Compound  Space group  Method  Remark  Highest Γ-point phonon frequency [cm^-1]
RbLi2As  R-3m  LDA  without LO-TO splitting  444
Ce3FeN  Pm-3m  GGA-PBEsol  not the ground state; without LO-TO splitting  425